Calculated properties

When the (11-20) face of Co4ZnGa3 in R-3m (film 6.0 angstroms in thickness) is calculated with PBEsol, the mean distance to the closest neighbouring atom is 2.413 angstrom, the vertical distance between the film's topmost and bottommost nuclei is 4.303 angstrom and the minimum interatomic distance is 2.368 angstrom.

When a 2D slab of ScSbSeTe2 in C2/m (1-layer slab) is calculated with HSE06+D3, the mean distance to the closest neighbouring atom is 2.754 angstrom, the separation of the outermost nuclei along the surface normal is 6.905 angstrom, the lattice parameter a is 4.035 angstrom and the cell parameter along the b axis is 7.349 angstrom.